First-principles data

Crystal	System	Functional	Remark	Result
amorphous GaZnO_x (Ga/Zn = 2/1)	Ga atom (bonded to 4 O at 1.82 to 1.99 Å), quenched sample no. 4, free of defects	LAK on r²SCAN geometries	such values missed their lab check; a learned potential made the glass	⁷¹Ga quadrupolar coupling constant C_Q 26.1 MHz
non-crystalline In–Ga–Zn oxide with [In]:[Ga]:[Zn] = 1:4:1	Ga atom (bonded to 4 O; 3.98 Å from the defect) at interstitial H (charge +1; as a hydroxyl; nearest metals Zn at 2.5 Å, Ga at 2.5 Å, Ga at 2.6 Å, Zn at 2.6 Å and Ga at 2.7 Å)	r2SCAN meta-GGA	such values missed their lab check; a learned potential made the glass	⁷¹Ga quadrupolar coupling constant C_Q 12.3 MHz; ηQ 0.77
amorphous In-Ga oxide (In:Ga = 1:5)	Ga atom (with a share of the trapped electrons; neighbours O at 1.84, 1.88 and 1.91 Å; nearest metal In at 2.62 Å; 2.62 Å from the defect) at an O vacancy holding one H (charge -1; as H on metal; the missing O was bonded to 3 Ga; nearest metals Ga at 1.8 Å, Ga at 1.8 Å, Ga at 2.6 Å, Ga at 3.4 Å and Ga at 3.5 Å)	LAK on r²SCAN geometries	such values missed their lab check; a learned potential made the glass; metals trap two of the electrons, and in HSE06 such forms are almost never as stable as charge +1; includes a lasting rearrangement of the glass; the sign means little, as η is near 1	⁷¹Ga quadrupolar coupling constant C_Q -16.3 MHz; ηQ 0.95
non-crystalline Ga2O3	Ga atom (bonded to 4 O; to 5 O without the defect; 2.28 Å from the defect) at an O vacancy (charge +2; the missing O was bonded to 3 Ga; nearest metals Ga at 1.4 Å, Ga at 2.0 Å, Ga at 2.3 Å, Ga at 2.7 Å and Ga at 3.3 Å)	r2SCAN meta-GGA	such values missed their lab check; a learned potential made the glass	⁷¹Ga quadrupolar coupling constant C_Q -24.0 MHz; ηQ 0.61